SnWO5 in Pm, -1.2% uniaxial strain along [001] by DFT-PBEsol → calculated min. direct gap 0.911 eV